[optB88-vdW] rhombohedral HgSnS2 (#160): computed Eg^dir = 0.817 eV
[BLYP] cubic PtRuZrSc (#216), -1% biaxial strain in the (001) plane: volume = 18.5 Å^3/atom
[HISS] monoclinic AlGa2InN2As2 (#6), at 4 GPa: computed band gap = 0.00 eV
[TASK] monoclinic Au2Rb3Cs3Br4 (#12) (remark: doubtful): hole effective mass mh* harmonically averaged over directions = 2.354 mₑ
[MACE-MPA-0+D3(BJ) (machine-learned potential)] monoclinic Zn5BeSSe5 (#6): modulus of rigidity (Hill average) = 29.10 GPa, Young's modulus E in the Hill approximation = 76.46 GPa, Poisson's ratio (Hill) = 0.314, longitudinal wave velocity of the polycrystalline aggregate = 4.644 km s⁻¹, polycrystalline shear wave velocity = 2.419 km s⁻¹, ΘD (elastic) = 291.1 K
[MACE-MPA-0 (machine-learned potential)] tetragonal Al4CuW (#123): elastic stiffness coefficient c11 = 77.79 GPa, elastic stiffness coefficient c12 = 131.8 GPa, elastic stiffness coefficient c13 = 87.33 GPa, elastic stiffness coefficient c33 = 142.4 GPa, elastic stiffness coefficient c44 = 65.37 GPa
[PET-OMat-S (machine-learned potential)] tetragonal PdIrZr6 (#139): modulus of rigidity (Hill average) = 45.11 GPa, Young's modulus E in the Hill approximation = 119.7 GPa, elastic stiffness coefficient c11 = 176.6 GPa, elastic stiffness coefficient c12 = 89.66 GPa, elastic stiffness coefficient c13 = 90.43 GPa, elastic stiffness coefficient c33 = 145.5 GPa
[PBEsol] tetragonal CuRh2W (#139): formation energy per atom = -0.16 eV per atom
[HSEsol] tetragonal Pt2Zr2Ca (#139) (remark: without LO-TO splitting): maximum zone-center phonon frequency (no LO-TO splitting) = 238 cm-1
[MACE-MPA-0 (machine-learned potential)] orthorhombic Ga4NiMn3Lu2 (#21) (remark: not the ground state): bulk modulus K = 87 GPa
[optB86b-vdW+SOC] rhombohedral CrZr2N (#166): DOS within ~0.2 eV of EF = 1.111 states/eV per atom, largest local magnetic moment (spin contribution) = 3.217 μ_B, maximum magnitude of the site-projected orbital moment = 0.027 μ_B
[PET-OMat-S+D3(BJ) (machine-learned potential)] hexagonal Kr (krypton) (#194): volume = 51.8 Å^3/atom